r²SCAN run on low-density non-crystalline InGaZnO₄ (mass density 5.53 g/cm³), O atom (bonded to 4 In; 3.35 Å from the defect) at an O vacancy holding one H (charge -1; as H on metal; the missing O was bonded to 2 In and 1 Zn; nearest metals Zn at 1.7 Å, In at 1.7 Å, In at 2.3 Å, Zn at 3.2 Å and In at 3.3 Å) (remark: such values missed their lab check; a learned potential made the glass; metals trap two of the electrons, and in HSE06 such forms are almost never as stable as charge +1) finished: quadrupole coupling C_Q of ¹⁷O = -1.89 MHz, field-gradient asymmetry η = 0.42
r²SCAN run on amorphous oxide with a metal composition of In:Ga:Zn = 2:2:1, O atom (bonded to 3 In and 1 Ga; to 3 In without the defect; 3.67 Å from the defect) at interstitial H (charge -1; as a hydroxyl; nearest metals Ga at 2.4 Å, In at 2.4 Å, Zn at 2.5 Å, Zn at 2.7 Å and In at 3.1 Å) (remark: such values missed their lab check; a learned potential made the glass; metals trap two of the electrons, and in HSE06 such forms are almost never as stable as charge +1; includes a lasting rearrangement of the glass) finished: quadrupole coupling C_Q of ¹⁷O = -2.75 MHz, field-gradient asymmetry η = 0.60
r²SCAN run on amorphous In-Ga-Zn oxide (In:Ga:Zn = 3:1:2), O atom (bonded to 1 In and 2 Ga at 1.85 to 2.22 Å), defect-free, quenched sample 1 (remark: such values missed their lab check; a learned potential made the glass) finished: quadrupole coupling C_Q of ¹⁷O = 6.12 MHz, field-gradient asymmetry η = 0.54
LAK on r2SCAN geometries run on a-GaZnO (Ga:Zn = 5:1), O atom (bonded to 3 Ga; 2.71 Å from the defect) at an O vacancy holding two H (charge +2; as one H on metal and a hydroxyl; the missing O was bonded to 3 Ga; nearest metals Ga at 1.8 Å, Ga at 1.9 Å, Ga at 2.2 Å, Ga at 3.4 Å and Ga at 3.7 Å) (remark: such values missed their lab check; a learned potential made the glass) finished: quadrupole coupling C_Q of ¹⁷O = 5.18 MHz